{"formula": "Cr2Ir", "sg": "Cmcm, #63", "case": "strained +2.25% in shear between [100] and [010]", "xc": "PET-OMat-S (machine-learned potential)", "frequency of the lowest Γ-point optical mode (negative values denote imaginary frequencies) [cm⁻¹]": 98.95}
{"formula": "Pd3Sr2", "sg": "Immm, #71", "xc": "r2SCAN meta-GGA", "K0 [GPa]": 67}
{"formula": "zinc-blende SeZn", "case": "at 2 GPa", "measured": "SeZn (F-43m) at ambient pressure: static permittivity 9.1 (clamped)", "xc": "DFT-LDA", "εs": 10}
{"formula": "Hf4S6Se4Ti", "sg": "P3m1, #156", "case": "uniaxial [1-100] strain of +0.5%", "xc": "rVV10", "mean atomic volume [A^3/atom]": 23}